Computed values

r2SCAN run on rhombohedral SmPdCu4 (R3m, rhombohedral) finished: density = 9.28 g/cm³, energy above competing phases = 39 meV/atom, states at Fermi level = 0.53 per eV per atom
r2SCAN run on tetragonal SnP (I4mm, tetragonal) finished: density = 5.55 g/cm³, cohesive energy = 3.33 eV/atom, states at Fermi level = 0.24 per eV per atom; vs experiment: density 5.68 g/cm³ (GeP type, tetragonal, high-pressure phase quenched to ambient, powder X-ray diffraction)